Computed values

| crystal | method | TS C···H distance (bond cleavage) [Å] | transition-state imaginary-mode wavenumber with immobile slab atoms, sign dropped [cm^-1] | Q_ads^TS (Bader, net) [e] | zero-point energy correction to the forward activation energy [eV] |
|---|---|---|---|---|---|
| the reaction CH3C* → CH2C* + H* on Ni/Si-terminated NiSi(111) | rev-vdW-DF2 | 1.59 | 850 | -1.79 | -0.14 |